DFT results

Within HSE, a (10-10)-oriented surface of Ag1 Au3 Pd3 [P63/m] (12.9 Å thick film) (remark: doubtful: it includes the strain energy of another functional's geometry) is found to have a surface energy per unit area of 1.2 J m-2.
A (11-20)-oriented surface of Al2 In1 P1 Sb2 [P3m1] (4.3 Å thick film) was studied in HSE, where its surface energy per unit area equals 0.4 J m-2.